When Ti4Ni2C [Fd-3m, no. 227] is calculated with r²SCAN, the magnetic moment is 0.00 μ_B/atom.
We ran r²SCAN on BaNi2Cu3 [P6/mmm] and found that its magnetic moment is 0.00 μ_B/atom.
When Cu2SnTe2S [Cmc21] is calculated with r²SCAN, the magnetic moment is 0.00 μ_B/atom.
When K2NaAlP2 [Ibam, no. 72] is calculated with r²SCAN, the magnetic moment is 0.00 μ_B/atom.